Calculated properties

| Formula | Space group | System | Functional | Remark | Result |
|---|---|---|---|---|---|
| gaseous Bi(SH)⁺ | - | doublet, cation of: (sulfanyl)bismuth | ωB97X-D3(BJ) | - | Hirshfeld charge on the Bi atom 0.83 e; Hirshfeld charge on the sulfanyl ligand 0.17 e; Hirshfeld spin population on the Bi atom 0.95; Hirshfeld spin population on the sulfanyl ligand 0.04 |
| gas-phase dissociation Pt(CO)2(CNMe)⁺ → Pt(CO)2 + CNMe⁺ | - | CNMe: methyl isocyanide | ωB97M-V//ωB97X-D3(BJ) | not checked against measurements | dissociation energy at 0 K 5.25 eV |
| entrance-channel complex of the gas-phase Al(CH$_{3}$)$_{3}$ + Cl → Al(CH$_{2}$)(CH$_{3}$)$_{2}$ + HCl abstraction | - | doublet spin state | ωB97M-V//ωB97X-D3(BJ) | not checked against measurements | enthalpy at 298 K relative to the separated reactants -194.1 kJ/mol |
| bare (110) face of NiAl | - | surface Ni atom (bonded to 6 Al and 3 Ni, and to 2 N of the adsorbate; 0.1 Å below the adsorbate-free surface's top heavy atom) beside intact adsorbed N2O, coverage = 1.08/nm2 | r2SCAN ΔSCF on r2SCAN+rVV10 geometries | its lab check passed, but had no case like this; at best metastable, as a reacted form is lower | core-level Ni 2p3/2 binding energy (from the Fermi level, calibrated to one measured line) 852.57 eV; core-level Ni 2p3/2 binding-energy shift (relative to the substrate's own line) -0.30 eV; initial-state part of the Ni 2p3/2 shift (relative to the substrate's own line) -0.32 eV; final-state (screening) part of the Ni 2p3/2 shift (relative to the substrate's own line) 0.02 eV |
| gas-phase dissociation Sc(vinyl)Cl2⁺ (rearranged) → Sc(vinyl)Cl⁺ + Cl | - | - | ωB97M-V//ωB97X-D3(BJ) | not checked against measurements | dissociation energy at 0 K 2.48 eV |
| the reaction SiHCH3* → CH3* + SiH* on Si-terminated TiSi(210) (axes b < c < a) | - | - | rev-vdW-DF2 | not checked against measurements | reaction energy (each species adsorbed separately) 0.70 eV |
| dissociative electron attachment to gas-phase Co(OH) giving OH⁻ and Co | - | - | PBE0-D3(BJ)//ωB97X-D3(BJ) | not checked against measurements | thermochemical threshold energy at 0 K 1.87 eV |
| amorphous InGaZnO4 of low density (4.75 g/cm³) | - | O atom (bonded to 1 Ga and 2 Zn at 1.82 to 1.96 Å), defect-free, quenched sample 5 | HSE06 on r2SCAN geometries | such values missed their lab check; a learned potential made the glass | quadrupole coupling C_Q of ¹⁷O -5.09 MHz |
| Rh$_{3}$P$_{2}$ | P-4m2, tetragonal | r2SCAN-relaxed structure | r2SCAN+SOC + Boltzmann transport with a constant mean free path | not checked against measurements; the lattice has imaginary phonons at 295 K in one or more functionals | transverse orbital magnetoresistance Δρ/ρ (averaged over three axes, with field times mean free path at 100 T nm) 0.58 %; transverse orbital magnetoresistance Δρ/ρ (averaged over three axes, with field times mean free path at 1000 T nm) 23 %; longitudinal orbital magnetoresistance Δρ/ρ (averaged over three axes, with field times mean free path at 100 T nm) 0.26 %; longitudinal orbital magnetoresistance Δρ/ρ (averaged over three axes, with field times mean free path at 1000 T nm) 9.9 % |
| gaseous Sb(NH2)3 | - | name: triamidoantimony | binary-encounter-Bethe (BEB) theory on Hartree-Fock orbitals with an ωB97M-V threshold | not checked against measurements | total electron-impact ionization cross section at 10 eV 0.256 Å²; total electron-impact ionization cross section at 12 eV 0.874 Å²; total electron-impact ionization cross section at 15 eV 2.28 Å²; total electron-impact ionization cross section at 20 eV 4.77 Å²; total electron-impact ionization cross section at 30 eV 8.39 Å²; total electron-impact ionization cross section at 50 eV 11.3 Å² |
| otherwise H-passivated Si(110) surface | - | reaction SiH3* + H* → SiH2* + H2(g) (elimination from an adsorbed fragment; the group's H leaves with the other site's H) at two bonded surface atoms (Ge-SiH3 and Ge-H), 1.25 nm² supercell | HSE06-D3(BJ)//r2SCAN+rVV10 with a CCSD(T) cluster correction | not checked against measurements; may be too high, as the path was followed without spin | activation barrier 2.58 eV |
| the reactant complex of the gas-phase protolysis HfCl4 + HCOOH → Hf(HCOO)Cl3 + HCl | - | singlet | PBE0-D3(BJ)//ωB97X-D3(BJ) | not checked against measurements | enthalpy at 298 K relative to the separated reactants -74.2 kJ/mol |
| gas-phase reaction Zr(NMe2)3(acac) → Zr(NMe2)2(acac) + NMe2 | - | acac: acetylacetonato | PBE0-D3(BJ) | - | Zr-N distance to the leaving ligand in the reactant 2.059 Å; total Wiberg-Mayer bond order to the leaving ligand 0.92; relaxed force constant of the bond that breaks 268 N/m; Bader charge on the leaving ligand in the reactant -0.59 e; electronic dissociation energy to unrelaxed fragments 374 kJ/mol |
| removal of one oxygen atom from an isolated Nb(O)H3 molecule to leave NbH3 | - | - | CCSD(T)//ωB97X-D3(BJ) | not checked against measurements; some of this molecule's thresholds have a large triples correction; a structure keeps a stray imaginary mode | bond dissociation energy at 0 K 8.18 eV |
| an O vacancy with added 2 F near the interface of amorphous Al2O3 on amorphous InGaZnO4 | - | 1.2 Å into the amorphous Al2O3 from interface 1 | HISS | one site in one model; includes a wider rearrangement of the stack; a lower structure may be missing; not checked against measurements | passivation reaction energy (negative if exothermic) exchanging atoms with F2 molecules (Fermi level at mid-gap of amorphous InGaZnO4) -4.50 eV; passivation reaction energy (negative if exothermic) from 2 HF, releasing H2 (Fermi level at mid-gap of amorphous InGaZnO4) 1.58 eV |
| CaCu | P2$_{1}$/m, monoclinic | at the r2SCAN equilibrium geometry, lattice constants ordered b < a < c | LAK + Boltzmann transport with a constant mean free path | not checked against measurements | transverse orbital magnetoresistance Δρ/ρ (averaged over three axes, with field times mean free path at 100 T nm) 5.3 %; transverse orbital magnetoresistance Δρ/ρ (averaged over three axes, with field times mean free path at 1000 T nm) 88 %; longitudinal orbital magnetoresistance Δρ/ρ (averaged over three axes, with field times mean free path at 100 T nm) 2.0 %; longitudinal orbital magnetoresistance Δρ/ρ (averaged over three axes, with field times mean free path at 1000 T nm) 21 % |
| V_O near the a-Al$_{2}$O$_{3}$/a-SiO$_{2}$ interface | - | distance to interface 2 = 5.9 Å, in a-SiO$_{2}$, Si coordination number 2 | TASK | one site in one model; not converged with the cell's size; the same calculation in HSE06 missed its lab check | effective correlation energy U (charge +1) -2.28 eV |
| 3C-Ag | - | silver-vacancy-assisted migration of silver-site palladium, path: the lowest for long-range travel | RPBE | a rival form or path lies close; the same calculation in PBEsol missed its lab check | migration volume (positive if pressure raises the barrier) 4.1 Å³; slope of the migration barrier with tensile biaxial strain in the (111) plane (minimum over orientations) -22 meV/%; slope of the migration barrier with tensile biaxial strain in the (111) plane (maximum over orientations) -21 meV/%; slope of the migration barrier with tensile strain under uniaxial stress along [100] (minimum over orientations) -50 meV/%; slope of the migration barrier with tensile strain under uniaxial stress along [100] (maximum over orientations) 20 meV/% |
| clean (010)-oriented NiSi surface (Pnma convention, b shorter than a and c) | - | N atom (bonded to 2 Si and 2 Ni of the surface) of reacted NO (split into N (on Ni and Si) and O (on Si)), coverage = 0.89/nm2 | r2SCAN ΔSCF on r2SCAN+rVV10 geometries | its lab check passed, but had no case like this; the thin slab distorts; the surface is metastable, as it has a lower form; other products may be lower | core-level N 1s binding energy (from the Fermi level, calibrated to one measured line) 396.55 eV |
| Ge(100)-(2×1), with one H on each dimer atom versus amorphous SiO2 with 4.1 OH per nm² | - | initial uptake of BCl3 with no inhibitor, precursor at 10 Pa | transition-state theory on ωB97M-V//r2SCAN+rVV10 (no better than guessing on published processes) | r2SCAN+rVV10 missed its lab check on sticking probabilities; first steps on ideal surfaces, not a film's selectivity; one patch of a glass that a learned potential made; the limits are for a further step that takes 1 s or no time; the slab has a lower form; this approach missed its lab check on selectivity | lower limit of log10 of the uptake rate on H-terminated Ge over that on SiO2 (400 °C) -12.8; lower limit of log10 of the uptake rate on H-terminated Ge over that on SiO2 (500 °C) -11.1; lower limit of log10 of the uptake rate on H-terminated Ge over that on SiO2 (600 °C) -9.7; upper limit of log10 of the uptake rate on H-terminated Ge over that on SiO2 (400 °C) -5.1; upper limit of log10 of the uptake rate on H-terminated Ge over that on SiO2 (500 °C) -4.4; upper limit of log10 of the uptake rate on H-terminated Ge over that on SiO2 (600 °C) -3.8 |
| an isolated pair of neutral Se and Pd atoms | - | lowest electronic state found, the interaction energy over the bare nuclei's repulsion | scalar-relativistic r2SCAN | not checked against measurements; the basis may hold a barely bound electron too tightly | screening function (0.35 Å apart) 0.0999 |
| bare Cu(111) | - | reaction RuO4 → RuO3* + O* at a full inhibitor layer of 1,3-dimethylimidazol-2-ylidene (bound by IMe → C5H7N2* + ½ H2; 3.4 per nm²), 1.48 nm² cell, gas at 10 Pa | transition-state theory on optB88-vdW//r2SCAN+rVV10 | not checked against measurements; the inhibitors move aside, over an unknown barrier; with estimated vibrations | Arrhenius activation energy of the reaction from the adsorbed state (250 °C) 0.96 eV; log10 of the rate constant of the reaction from the adsorbed state in s⁻¹ (250 °C) 3.9; log10 of the reverse rate constant in s⁻¹ (250 °C) 7.2; log10 of the forward rate per site in s⁻¹, ignoring the reverse reaction (250 °C) 3.7 |
| ferroelectric Pca2_1 Hf$_{0.5}$Zr$_{0.5}$O$_{2}$(111) film sandwiched between Ru(0001) electrodes under short-circuit conditions | - | 6 cation planes thick, ordered alloy, hcp Ru strained to fit the film, abrupt single-domain model, polarization counted from cubic fluorite, with 1 O added for each outermost cation at its top interface, polarized away from the top interface | LDA on r2SCAN+rVV10 geometries | not checked against measurements; includes any change in the interface's reconstruction | energy change from the stoichiometric interface (relative to O2 at 0 K, uncorrected) -2.59 eV per O added |
| amorphous 3:1:2 indium-gallium-zinc oxide | - | In atom (bonded to 5 O at 2.09 to 2.19 Å), pristine structure from quench run 7 | r2SCAN | such values missed their lab check, which had only other elements; a learned potential made the glass | quadrupole coupling C_Q of ¹¹⁵In -172 MHz; field-gradient asymmetry η 0.87 |